Calculated properties

* HfPoSe4 in P2/m: TASK (remark: doubtful) mean electron effective mass 0.35 electron masses
* ordered KLi2Sb0.5As0.5 in Pmm2, +2.25% biaxial strain in the (001) plane: SCAN theoretical band gap 1.19 eV
* C2HCl5 in Pnma, at 1 GPa: LDA mean electron effective mass 2.24 electron masses
* Pt5PdS12 in C2/m, on the lattice of Pt5PdSe12: rev-vdW-DF2 theoretical band gap 0.47 eV
* TiNi3 in Pmmn: vdW-DF-cx density of states within about 0.2 eV of the Fermi level 0.499 states/eV per atom
* Ti2Zn3Al3 in Pmmm: MACE-MPA-0 (machine-learned potential) bulk modulus 119 GPa
* BaCaBiBr in R-3m, on the lattice of BaCaSbBr: r²SCAN hole mass (harmonic mean over directions) 1.419 m_e, shear modulus (Hill average) 13.92 GPa, Young's modulus (Hill average) 36.44 GPa, elastic constant C11 49.18 GPa, elastic constant C12 27.74 GPa
* HfSnS2Te2 in Imma: rev-vdW-DF2 density of states within about 0.4 eV of the Fermi level 0.363 states/eV per atom, shear modulus (Hill average) 17.38 GPa, Young's modulus (Hill average) 44.39 GPa, Poisson's ratio (Hill average) 0.277, longitudinal speed of sound in a polycrystal 3.047 km/s, transverse speed of sound in a polycrystal 1.692 km/s
* Sc2LiGa2 in P4/mbm: GGA-PBEsol formation energy -0.47 eV per atom
* Fe2MnPd in Fm-3m: HSE theoretical band gap 0.00 eV
* SbGaN2 in R-3m: GGA-PBEsol volume 12.2 Å³ per atom
* C12H8AgN5Se3 in C2: r²SCAN (remark: doubtful) mean electron effective mass 0.73 electron masses
* Cu5SnSi in P4/mmm: HSE theoretical band gap 0.00 eV
* ordered Cd0.4Zn0.6S0.2Te0.8 in R3m, +6.75% shear strain between [1-100] and [11-20]: HSE theoretical band gap 1.04 eV
* Sn3Si6C in Imm2: mBEEF (remark: doubtful: the k-mesh, or the interpolation on it, may be too coarse) density of states within about 0.2 eV of the Fermi level 0.131 states/eV per atom
* NiZnGe6N6 in Fm-3m: HSE volume 31.4 Å³ per atom
* Ag3Cd in Pm-3m: optPBE-vdW density of states within about 0.2 eV of the Fermi level 0.286 states/eV per atom, mean Fermi velocity 12.45 10⁵ m/s, shear modulus (Hill average) 23.66 GPa, Young's modulus (Hill average) 64.59 GPa, elastic constant C11 96.42 GPa, elastic constant C12 71.49 GPa
* PbO2 in Fm-3m, at 4.5 GPa: HSE density of states within about 0.2 eV of the Fermi level 0.134 states/eV per atom
* K2Cu2TiSe4 in C222: B3PW91 onset of strong absorption (10 per μm) 3.229 eV, reflectance at 589 nm 18.48 %, refractive index at 589 nm 2.508, extinction coefficient at 589 nm 0.000, refractive index at 193 nm 2.436, extinction coefficient at 193 nm 1.274
* ordered Lu2Sn0.5Si0.5S in I-4m2: r²SCAN (remark: without LO-TO splitting) highest zone-center phonon frequency 304 cm⁻¹
* BaYb2NiO5 in Immm, +1.5% uniaxial strain along [001], other dimensions held: r²SCAN (remark: 4f moments left out) net magnetic moment 0.22 μB per atom
* Fe2Ga2Se5 in P-3m1, on the lattice of Fe2Ga2S5: PBEsol+DMFT largest lasting moment of a d shell in the paramagnet 3.717 μB, largest instantaneous moment of a d shell 3.765 μB
* Au8Zn2Sn in C2/m: vdW-DF3-opt2 density of states within about 0.4 eV of the Fermi level 0.278 states/eV per atom
* In2GaSe2S in P3m1, +3.6% shear strain between [1-100] and [0001]: rev-vdW-DF2 hole mass (harmonic mean over directions) 0.119 m_e, energy relative to the unstrained cell 1.234 meV/atom, shear stress 0.425 GPa